Sc2InAl2N5 [R3m, rhombohedral] | evGW@r2SCAN | theoretical energy gap 2.4 eV
Mg2Pb3S5 [R-3m, rhombohedral], uniaxial [1-100] strain of +1% | rev-vdW-DF2 | theoretical minimum direct band gap 0.897 eV